Calculated properties

orthorhombic ScGdO3 was studied in r²SCAN (on a learned potential's structures, which DFT didn't relax again where its forces were small, with any size correction from that potential's own relaxations), where its migration barrier for interstitial H along the easiest path equals 0.55 eV. Within r²SCAN+rVV10, the (301) Al4Nb2Tm surface in I4/mmm is found to have a work function of 3.92 eV.